DFT results

## CuCo4GaSe8 (F-43m)
r²SCAN results
bulk modulus K: 97 GPa